[DFT-r2SCAN] crystalline OsZn on amorphous HfSiO4 (remark: a learned potential made the glass): work function of the metal surface exposed by separating the interface = 4.880 eV, unrelaxed W_sep = 0.735 J m⁻²
[a dielectric-dependent hybrid + SOC] junction between β-Ga₂O₃ and β-Al₀.₅In₀.₂₅Ga₁.₂₅O₃ on a (001) β-Ga₂O₃ substrate: ΔE_c (β-Al₀.₅In₀.₂₅Ga₁.₂₅O₃ relative to β-Ga₂O₃) = 0.185 eV, calculated bandgap of β-Ga₂O₃ = 5.041 eV, calculated bandgap of β-Al₀.₅In₀.₂₅Ga₁.₂₅O₃ = 5.159 eV
[DFT-r2SCAN] a-ZrO₂/crystalline TiN interface, with 7 O/nm² at the interface (remark: a learned potential made the glass): work function of the metal surface exposed by separating the interface = 6.094 eV
[DFT-HSE06] CdSiAs₂ (101) [I4̄2d]/ZnGeAs₂ (101) [I4̄2d] heterostructure, fit 2 (remark: not checked against measurements): ΔE_v (CdSiAs₂ relative to ZnGeAs₂) = -0.24 eV, ΔE_c (CdSiAs₂ relative to ZnGeAs₂) = 0.18 eV
[r²SCAN+rVV10] K (110) [Im3̄m]/GaSb (110) [F4̄3m] stack (remark: this method failed a lab check: work of separation): work of separation W_sep = 0.80 J m⁻²
[r²SCAN+rVV10] 1L-W₀.₅Mo₀.₅Se₂/1L-WSe₂: interlayer binding energy = 17.46 meV/Å^2, interlayer distance = 3.538 Å, interface dipole Δ = 0.03 eV
[r²SCAN+rVV10] 1L-WTeSe/1L-WSe₂: interlayer binding energy = 17.54 meV/Å^2, interlayer distance = 3.54 Å, interface dipole Δ = 0.029 eV
[r²SCAN+rVV10 with HSE06 band edges] R-3m NaErS2(10-14) on P41212 SiO2(001) (remark: 4f levels left out): ΔE_v (NaErS₂ relative to SiO₂) = 3.57 eV, ΔE_c (NaErS₂ relative to SiO₂) = -0.85 eV